{"formula": "WNb20K4O55", "sg": "P4/m", "xc": "r²SCAN", "remark": "with most of the surface rearranged", "average surface energy of the equilibrium crystal shape [J/m²]": 0.26, "fraction of the Wulff shape covered by the predominant {hkl} family [%]": 83, "flatness of the minimum-surface-energy crystal shape": 1, "elongation of the equilibrium morphology": 2.57, "sphericity Ψ of the equilibrium particle shape": 0.76, "energy of formation for a particle 5 nanometres in size [eV per atom]": -2.735}
{"formula": "Hf8Sc12RbCs3N24", "sg": "P-3m1", "xc": "r²SCAN", "remark": "with most of the surface rearranged", "average surface energy of the equilibrium crystal shape [J/m²]": 1.27, "flatness of the minimum-surface-energy crystal shape": 1, "elongation of the equilibrium morphology": 1.09, "energy of formation for a particle 5 nanometres in size [eV per atom]": -1.675}
{"formula": "Ti5CN3", "sg": "R3", "xc": "r²SCAN", "average surface energy of the equilibrium crystal shape [J/m²]": 1.73, "fraction of the Wulff shape covered by the predominant {hkl} family [%]": 100, "flatness of the minimum-surface-energy crystal shape": 1.01, "elongation of the equilibrium morphology": 1, "sphericity Ψ of the equilibrium particle shape": 0.81, "energy of formation for a particle 5 nanometres in size [eV per atom]": -1.422}
{"formula": "TlTa4Hf16C16Sb8", "sg": "P-3m1", "xc": "r2SCAN+rVV10", "average surface energy of the equilibrium crystal shape [J/m²]": 0.45, "fraction of the Wulff shape covered by the predominant {hkl} family [%]": 78, "flatness of the minimum-surface-energy crystal shape": 7.66, "elongation of the equilibrium morphology": 1, "sphericity Ψ of the equilibrium particle shape": 0.49, "energy of formation for a particle 5 nanometres in size [eV per atom]": -0.729}
{"formula": "Al2SnS4", "sg": "I4", "xc": "r2SCAN+rVV10", "average surface energy of the equilibrium crystal shape [J/m²]": 0.38, "flatness of the minimum-surface-energy crystal shape": 1}
{"formula": "MgMn2Rh4Hg2H", "sg": "I4/mmm", "case": "face: (0 0 1)", "xc": "r²SCAN", "average surface energy of the equilibrium crystal shape [J/m²]": 0.75, "fraction of the Wulff shape covered by the predominant {hkl} family [%]": 63, "flatness of the minimum-surface-energy crystal shape": 3.33, "elongation of the equilibrium morphology": 1, "energy of formation for a particle 5 nanometres in size [eV per atom]": -0.157, "{001} Wulff area fraction [%]": 63}
{"formula": "Hf2K2O5", "sg": "C2/m", "xc": "r²SCAN", "average surface energy of the equilibrium crystal shape [J/m²]": 0.61, "fraction of the Wulff shape covered by the predominant {hkl} family [%]": 34, "flatness of the minimum-surface-energy crystal shape": 1.66, "elongation of the equilibrium morphology": 1.13, "sphericity Ψ of the equilibrium particle shape": 0.87, "energy of formation for a particle 5 nanometres in size [eV per atom]": -2.924}
{"formula": "Ta2HfPtBa3RbCsO13", "sg": "Cmcm", "xc": "r2SCAN+rVV10", "average surface energy of the equilibrium crystal shape [J/m²]": 0.50, "fraction of the Wulff shape covered by the predominant {hkl} family [%]": 74, "flatness of the minimum-surface-energy crystal shape": 5.32, "elongation of the equilibrium morphology": 1.01, "sphericity Ψ of the equilibrium particle shape": 0.59, "energy of formation for a particle 5 nanometres in size [eV per atom]": -2.815}